| crystal | space group | case | method | D(E) averaged from about 0.4 eV below to about 0.4 eV above EF [states/eV per atom] |
|---|---|---|---|---|
| Y3Cu7Zn2 | C2/m | neutral vacancy on the Y sublattice (16-fold site), periodic cell with 36 atoms | HSE06 hybrid DFT | 0.454 |
| WCrMn4 | F-43m | - | TM | 1.342 |
| Co3Pd3HfGe4 | Pm | - | AM05 | 0.589 |
| PtGaAl4 | Fddd | neutral Pt self-interstitial, periodic cell with 24 atoms | r2SCAN meta-GGA | 0.191 |
| Zr2TaSnSe8 | - | neutral Ta-on-Zr antisite (site 1 of 2) in a sheet, 36-atom cell | r2SCAN+SOC | 0.212 |
| Sc3Pt2Ag3 | P31m | neutral N in an interstitial position, periodic cell with 24 atoms | HSE06 hybrid DFT | 0.410 |
| Ti4CoIr3Ge4 | Pm | - | MS0 | 0.647 |
| YRhInGa4 | P4/mmm | - | SCAN+rVV10 | 0.275 |